compound	symmetry	method	remark	enthalpy of mixing ΔH$_{mix}$ from the Pmc21 end members AlBN$_2$ and ScBN$_2$ [meV per atom]
ScAlB$_2$N$_4$	Pm	DFT (r2SCAN)	doubtful: the cell and its end members may not have kept one structure	67.69